When a neutral Br-on-Pt antisite in PtPBr (P3m1) (27-atom cell) is calculated with optB88-vdW (remark: doubtful: the average over energy may be far from the value at the Fermi level itself, and can even change the other way), the near-Fermi-level density of states (DOS, window half-width ≈ 0.4 eV) is 0.161 states/eV per atom.
When Zn incorporated on the Ga sublattice in GaSbP6 (R3m) (ε_biaxial = +2%, strain plane (0001) in the ordered-cell basis, doping level 1/4) is calculated with PBEsol, the near-Fermi-level density of states (DOS, window half-width ≈ 0.4 eV) is 0.187 states/eV per atom.